## Cu16LuLa7O32 (No. 5)
HSE06 hybrid DFT results
volume: 11.8 Å³ per atom